{"formula": "(0001) AgCdTe3Zn surface", "sg": "P-3m1, trigonal", "xc": "r²SCAN+rVV10", "surface formation energy [J/m²]": 0.22}
{"formula": "Mg15O48RuTi16", "sg": "P1, triclinic", "xc": "G0W0 with spin-orbit coupling", "calculated Eg [eV]": 2.25}
{"formula": "LuHf2N2", "sg": "R-3m", "xc": "r2SCAN meta-GGA", "bulk modulus K [GPa]": 192}
{"formula": "(100) lead uranate surface", "sg": "Pbcm, orthorhombic", "case": "atoms: as cut", "xc": "r²SCAN+rVV10", "semilocal ionisation potential IP = E_vac − EV [eV]": 3.39, "electron affinity Eea calculated with a semilocal XC functional [eV]": 1.72}